Formula & Space group & System & Theory & Remark & Result \\
\hline
In2Al3As3P2 & R3m & at 1.5 GPa & DFT-r2SCAN & - & change in volume -1.958 % \\
iron nickel silicide Fe$_2$NiSi & Imm2, orthorhombic & - & HSE12 & - & density of states within about 0.4 eV of the Fermi level 0.121 states/eV per atom; spin polarisation near the Fermi level 84.74 %; largest spin moment on one atom 3.301 μB \\
Cd$_4$SbAsBr$_2$ & I$\bar{4}$, tetragonal & - & optB88-vdW & doubtful: it includes the strain energy of another functional's geometry & energy of formation -0.44 eV per atom \\
barium sulfide Ba$_6$S$_5$ & C2/m, monoclinic & - & DFT-PBEsol & - & shear modulus (Hill average) 21.04 GPa; Young's modulus (Hill average) 52.71 GPa; Poisson's ratio (Hill average) 0.253; longitudinal speed of sound in a polycrystal 3.841 km/s; transverse speed of sound in a polycrystal 2.209 km/s; elastic Debye temperature 224.4 K \\
zirconium titanium tin antimonide Zr$_2$Ti$_2$SnSb & I4mm, tetragonal & constrained to the Zr$_2$Ti$_2$BiSb lattice & r²SCAN+SOC & - & density of states within about 0.2 eV of the Fermi level 0.795 states/eV per atom \\
manganese tin nitride MnSnN$_2$ & I$\bar{4}$2d, tetragonal & constrained to the ZnSnN$_2$ lattice & LAK & - & density of states within about 0.2 eV of the Fermi level 0.041 states/eV per atom; spin polarisation near the Fermi level 85.07 %; largest spin moment on one atom 4.353 μB \\
Na$_4$H$_2$ClBr & P2/m, monoclinic & 6 GPa & DFT-PBEsol & - & lowest optical phonon at the zone centre (negative if imaginary) 67.88 cm⁻¹ \\
MgBeGe2P4 & I-4 & - & PBEsol+D3 & - & energy of formation -0.27 eV per atom \\